First-principles data

r2SCAN + SOC predicts that electrons in Bi2MoO6 (Pca21) has a highest power factor over relaxation time (300 K) of 7.4 ×10¹⁰ W/(m K² s), a highest power factor over relaxation time (600 K) of 15 ×10¹⁰ W/(m K² s) and a highest power factor over relaxation time (900 K) of 19 ×10¹⁰ W/(m K² s).